Computed values

compound  system  method  remark  avg. bond length (stretching bonds) [Å]  Cartesian IFC between the bonded atoms in the bond direction [eV/Å²]  share of the assigned vibration in the band [%]
OH-terminated amorphous SiO2 (4.1 OH nm⁻²)  band of the Si-O stretch of O bonded to Hf and Si (the lower in wavenumber of 2 such; 3 modes per cell) at the reacting site after the step O-H* + (O)2Hf(NEtMe)2* → (O)3Hf(NEtMe)* + HNEtMe (earlier: Hf(NEtMe)4 binds at O-H and loses NEtMe as HNEtMe, then the grafted group loses NEtMe as HNEtMe to another O-H), in-plane cell area of 1.5 nm²  r2SCAN+rVV10  one small patch, and a learned potential made the glass; the product may have lower forms  1.608  27.2  62